Calculated properties

Si(110) with a full top-site H termination (one H per top Si atom) after adsorbing 3.2 HCl per nm², 1.25 nm² supercell by r²SCAN+rVV10 (remark: a rebuilt layer, which a real surface needn't reach; from a provisional projection) => ⟨ICOHP⟩ of H–Si bonds, added H bound to 1 Si -6.19 eV, mean hydrogen–silicon bond order (ICOBI) for added hydrogen bound to 1 Si 0.93
surface reaction cyclo[C(CH2CH3)(O)CHCHCHCH](a) → CH3CH2C(O)CHCHCHCH(a) on the Rh(111) facet by r²SCAN+rVV10//rev-vdW-DF2 (remark: the same calculation in rev-vdW-DF2 missed its lab check; the slab's lower magnetic state isn't used) => reaction barrier measured from the adsorbed reactant 0.63 eV